Computed values

Q: What does rev-vdW-DF2//r2SCAN+rVV10 give for the reaction N-MoCl4* + N2H4 → N-MoCl3(NHNH2)* + HCl (co-reactant's ligand exchange; following N-H* + MoCl5 → N-MoCl4* + HCl; the grafted Mo is bonded to one N of the surface; one surface proton has also moved) on β-Si3N4(0001) with 6.0 surface NH2 and 6.0 surface NH species per square nanometre (1.50 nm² cell) (remark: r2SCAN+rVV10 missed its lab check on barriers; a lower path may exist; the saddle may be that of another motion)?
A: The activation barrier from the adsorbed state is 1.10 eV, the energy of the transition state above the separated reactants is 0.18 eV, the reverse barrier relative to an intermediate state is 0.71 eV and the energetic span of the reaction path, desorption included (largest rise from any state to a later one) is 1.44 eV.

Task: estimate the rev-vdW-DF2//r2SCAN+rVV10 result for the reaction SiH3* + H* → SiH2* + H2(g) (elimination from an adsorbed fragment; the group's H leaves with the other site's H) at two neighbouring rebonded atoms at a step's foot (Si-SiH3 and Si-H) on otherwise H-covered Si(001)-2×1 with rebonded SB steps (4.73 nm² cell) (remark: not checked against measurements).
Answer: activation barrier 2.87 eV and Ea,rev (from adsorbed products) 1.83 eV

Task: estimate the r2SCAN+rVV10 result for the reaction butanal → butanal* (bound by its C and its O) on amorphous TiO2 surface with an OH density of 4.1 nm⁻² (1.46 nm² cell) (remark: this method missed its lab check on barriers; one patch of a glass that a learned potential made).
Answer: Ea from the adsorbed state 0.39 eV and saddle-point energy relative to the isolated reactants -0.84 eV

Task: estimate the r2SCAN+rVV10 result for the reaction O-H* + HfI4 → O-HfI3* + HI (first ligand exchange) on low-cristobalite SiO2(101) with 4.9 single silanol groups per square nanometre (1.63 nm² cell) (remark: this method missed its lab check on barriers; a lower path may exist).
Answer: activation barrier from the adsorbed state 0.46 eV, energy of the transition state above the separated reactants -0.59 eV, reverse barrier relative to an intermediate state 0.34 eV and energetic span of the reaction path, desorption included (largest rise from any state to a later one) 0.70 eV

Task: estimate the r2SCAN+rVV10 result for the reaction Ge-H* + SiH4 → Ge-SiH3* + H2 on Si0.5Ge0.5(100)(2×1) at 1 ML H coverage (one H on each dimer atom) (1.22 nm² cell) (remark: this method missed its lab check on barriers; one random arrangement of the alloy).
Answer: Ea from the adsorbed state 2.04 eV and saddle-point energy relative to the isolated reactants 1.84 eV

Q: What does rev-vdW-DF2//r2SCAN+rVV10 give for the reaction O-H* + RuCpEt(CO)2 → O-RuEt(CO)2* + CpH (RuCpEt(CO)2 = dicarbonyl(cyclopentadienyl)(ethyl)ruthenium) on amorphous Al2O3 surface with an OH density of 7.2 nm⁻² (1.11 nm² cell) (remark: r2SCAN+rVV10 missed its lab check on barriers; a higher saddle may lie on the way; includes a surface proton's move; one patch of a glass that a learned potential made; the slab has a lower form)?
A: The Ea from the adsorbed state is 1.33 eV.

Q: What does r2SCAN+rVV10 give for the reaction Ru(chd)(CO)3 → Ru(chd)(CO)2* + CO* (Ru(chd)(CO)3 = tricarbonyl(1,3-cyclohexadiene)ruthenium) on bare (110) face of tungsten (1.13 nm² cell) (remark: this method missed its lab check on barriers)?
A: The Ea from the adsorbed state is 0.38 eV and the saddle-point energy relative to the isolated reactants is -5.38 eV.

Task: estimate the HSE06-D3(BJ)//r2SCAN+rVV10 result for the reaction O-H* + (O)2Hf(NMe2)2* → (O)3Hf(NMe2)* + HNMe2 (later ligand exchange; following O-H* + Hf(NMe2)4 → O-Hf(NMe2)3* + HNMe2 and then O-H* + O-Hf(NMe2)3* → (O)2Hf(NMe2)2* + HNMe2; the grafted Hf is bonded to four O of the surface) on hydroxylated monoclinic HfO2(-111), with 2.3 terminal OH and 2.3 bridging OH per nm² (1.31 nm² cell) (remark: r2SCAN+rVV10 missed its lab check on barriers; may be largely strain).
Answer: energy barrier measured from the start of the path 0.74 eV, Ea,rev (from adsorbed products) 0.51 eV and energetic span of the reaction path, desorption included (largest rise from any state to a later one) 1.99 eV

Q: What does HSE06-D3(BJ)//r2SCAN+rVV10 give for the reaction SiHCl3(g) → SiHCl2* + Cl* (dissociative adsorption; SiHCl2 goes to the C atom and Cl to the Si atom) at two bonded surface atoms (bare Si and bare C) on otherwise H-passivated 4H-SiC(11-20) (1.07 nm² cell) (remark: r2SCAN+rVV10 missed its lab check on barriers)?
A: The activation barrier from the adsorbed state is 0.00 eV, the energy of the transition state above the separated reactants is -0.70 eV, the reverse barrier is 2.11 eV and the overall reaction barrier, maximum energy rise from any state to a subsequent state is 0.00 eV.

Task: estimate the RPBE//r2SCAN+rVV10 result for the reaction SiH2* → SiH* + H* (decomposition of an adsorbed fragment; the group's H moves to a surface Ge atom that is bonded to its site) bridging neighbouring atoms of two dimers in one row (Ge and Ge) on Ge(001)-(2×1) with no spectator adsorbates around the reaction site (2.56 nm² cell) (remark: r2SCAN+rVV10 missed its lab check on barriers).
Answer: activation barrier 1.13 eV and reverse barrier 0.64 eV

Q: What does HSE06-D3(BJ)//r2SCAN+rVV10 give for the reaction N-H* + MoCl5 → N-MoCl4* + HCl on AlN(0001), with NH2 on three in four of the top Al atoms and NH3 on the rest (1.00 nm² cell) (remark: r2SCAN+rVV10 missed its lab check on barriers; a lower path may exist; a proton moves first, over the path's highest saddle; includes a surface proton's move; other bonds change too; the polar slab has an unscreened field)?
A: The Ea from the adsorbed state is 0.86 eV.

Q: What does RPBE//r2SCAN+rVV10 give for the reaction MoCl5 → MoCl4* + Cl* on clean TiN(100) surface (1.16 nm² cell) (remark: r2SCAN+rVV10 missed its lab check on barriers)?
A: The Ea from the adsorbed state is 0.88 eV and the saddle-point energy relative to the isolated reactants is -2.97 eV.

Task: estimate the PBE0-D3(BJ) on r2SCAN+rVV10 geometries result for the reaction Si-O + H2O → Si-OH + H-O of one molecule with one Si-O bond in Hf2Si2O5N2 in the amorphous state (at one 1.64 Å bond picked for a low transition state, with the attacked Si bonded to 3 O and 1 N, and the leaving O to 1 Si and 2 Hf at angles of 90° and 138° to the bond) (remark: barely checked against measurements; a learned potential made the glass; other bonds change too; probably about 0.2 eV too low, to judge by coupled cluster on molecules; the search is unsure in glasses with a metal; includes the molecule's move from another atom, where it may react more easily; the attacked bond doesn't fully break).
Answer: transition-state energy above the molecule's lowest state beside the bond 0.77 eV

Q: What does r2SCAN+rVV10 give for the reaction OH* + AcOH → OAc* + H2O (AcOH = acetic acid) on amorphous Ta2O5 surface with an OH density of 4.7 nm⁻² (1.27 nm² cell) (remark: this method missed its lab check on barriers; an approximate top, which may be no true saddle; one patch of a glass that a learned potential made; the slab has a lower form)?
A: The Ea from the adsorbed state is 0.36 eV and the saddle-point energy relative to the isolated reactants is -1.20 eV.

Q: What does r2SCAN+rVV10 give for the etch step HF(g) → F (on 1 In) + H (on 1 O) (HF splitting its H-F bond, starting over In and O) on hydroxylated bixbyite In2O3(111), with 3.4 bridging OH per nm² (1.78 nm² cell) (remark: not checked against measurements; no saddle was found; the barrier from the intact adsorbed state is unknown)?
A: The activation energy Ea referenced to the path's starting point is 0.00 eV.

Task: estimate the rev-vdW-DF2//r2SCAN+rVV10 result for the reaction TaCl5 → TaCl4* + Cl* on bare (111) face of copper (0.88 nm² cell) (remark: r2SCAN+rVV10 missed its lab check on barriers).
Answer: Ea from the adsorbed state 0.23 eV and saddle-point energy relative to the isolated reactants -0.75 eV

Q: What does RPBE//r2SCAN+rVV10 give for the reaction O-SiH2(NEt2)* + H2O → O-SiH2(OH)* + HNEt2 (co-reactant's ligand exchange; following O-H* + SiH2(NEt2)2 → O-SiH2(NEt2)* + HNEt2; the grafted Si is bonded to one O of the surface) on amorphous InGaZnO4 surface with an OH density of 6.9 nm⁻² (1.16 nm² cell) (remark: r2SCAN+rVV10 missed its lab check on barriers; a lower path may exist; one patch of a glass that a learned potential made)?
A: The activation barrier from the adsorbed state is 0.73 eV, the energy of the transition state above the separated reactants is 0.41 eV, the Ea,rev (from adsorbed products) is 1.11 eV and the energetic span of the reaction path, desorption included (largest rise from any state to a later one) is 0.73 eV.

Task: estimate the RPBE//r2SCAN+rVV10 result for the reaction H2(g) → H* + H* (dissociative adsorption) at the two atoms of one dimer (bare As and bare As) on clean GaAs(001)(2×4)-β2 (the dimer is a top one, 2.55 nm² cell) (remark: r2SCAN+rVV10 missed its lab check on barriers).
Answer: activation barrier from the adsorbed state 2.46 eV, energy of the transition state above the separated reactants 2.51 eV, reverse barrier 1.39 eV and overall reaction barrier, maximum energy rise from any state to a subsequent state 2.51 eV

Task: estimate the r2SCAN+rVV10 result for the reaction H* + H* → H2(g) (recombinative desorption) at neighbouring atoms of two dimers in one row (Si-H and Ge-H) on H-covered Si0.75Ge0.25(001)-2×1, strained to the lattice of Si (−1.0%) (2.36 nm² cell) (remark: this method missed its lab check on barriers; one random arrangement of the alloy).
Answer: activation barrier 2.03 eV, Ea,rev (from adsorbed products) 0.03 eV and energetic span of the reaction path, desorption included (largest rise from any state to a later one) 2.05 eV